v2-sregTM gives the neutral Bi_Cu defect in intermetallic Pd₉Cu₂Bi (space group #123) (supercell size: 24 atoms) a density of states within about 0.4 eV of the Fermi level of 0.775 states/eV per atom.